Crystal, System, Functional, Remark, Result
bare (111)-oriented aluminum surface, "O atom (in CH2O; bonded to C, and to 2 Al of the surface) of the adsorbed product of the step OMe* → H2C=O* + H* (earlier: OMe is adsorbed alone), surface coverage 0.91 nm⁻²", r2SCAN+rVV10, the product may have lower forms, length of the O–C bond 1.49 Å; min. O-Al bond length (to surface) 1.87 Å; maximum bond length r_max(O–Al_surf) 1.88 Å; height h above the top non-H atom of the adsorbate-free slab 1.2 Å
(0001)-oriented hexagonal La₂O₃ with a hydroxylated surface carrying 10.0 OH sites per nm², "O atom (bonded to C, and to 2 La of the surface) of intact adsorbed acetic acid, surface coverage 0.83 nm⁻²", r2SCAN+rVV10, "one of several forms of this termination; the surface is metastable, as it has a lower form; at best metastable, as a reacted form is lower; a bond of the surface opens", length of the O–C bond 1.33 Å; min. O-La bond length (to surface) 2.55 Å; maximum bond length r_max(O–La_surf) 2.67 Å; height h above the top non-H atom of the adsorbate-free slab 0.2 Å
"hydroxylated α-cristobalite SiO₂(101) (single silanols, 4.9 OH/nm²)", "O atom (in a molecule with no bond to the surface; bonded to C and Pd; one of 4 alike) of intact adsorbed Pd(acac)2, surface coverage 0.61 nm⁻²", r2SCAN+rVV10, -, length of the O–C bond 1.27 Å; length of the O–Pd bond 1.97 Å; height h above the top non-H atom of the adsorbate-free slab 1.8 Å
"Si(100)-(2×1) with every dimer capped by one OH and one H, the OH groups aligned on one side of the row", "O atom (in a molecule with no bond to the surface; bonded to C; accepting 2 H bonds from O) of intact adsorbed acetone, surface coverage 0.85 nm⁻²", r2SCAN+rVV10, "the surface is metastable, as it has a lower form; at best metastable, as a reacted form is lower", length of the O–C bond 1.23 Å; minimum H-to-acceptor distance in H-bonds accepted from oxygen donors 1.78 Å; height h above the top non-H atom of the adsorbate-free slab 1.3 Å
Ir(111) slab with a p(2×2) array of O adatoms in threefold fcc positions (¼ monolayer), "O atom (in C4CrO4; bonded to C, and to Ir of the surface) of reacted Cr(CO)6 (split into C4CrO4 (on Ir), CO2 (with O from the slab, with no bond to the surface) and CO (on Ir)), surface coverage 0.98 nm⁻²", r2SCAN+rVV10, other products may be lower, length of the O–C bond 1.21 Å; r(O_ads–Ir_surf) 2.23 Å; height h above the top non-H atom of the adsorbate-free slab 0.9 Å
bare Ru(0001), "O atom (in C5O5W; bonded to C, and to Ru of the surface; one of 2 alike) of the adsorbed product of the step W(CO)6 → W(CO)5* + CO*, coverage 0.99 per nm²", r2SCAN+rVV10, the product may have lower forms, length of the O–C bond 1.23 Å; r(O_ads–Ru_surf) 2.20 Å; height h above the top non-H atom of the adsorbate-free slab 2.2 Å
hydroxylated cubic bixbyite Y₂O₃(111) (3.1 bridging OH/nm²), "O atom (in C2H3O2; bonded to C, and to 2 Y of the surface) of reacted acetic acid (split into C2H3O2 (on Y) and H (on O)), surface coverage 0.52 nm⁻²", r2SCAN+rVV10, other products may be lower, length of the O–C bond 1.27 Å; min. O-Y bond length (to surface) 2.62 Å; maximum bond length r_max(O–Y_surf) 2.64 Å; height h above the top non-H atom of the adsorbate-free slab 0.1 Å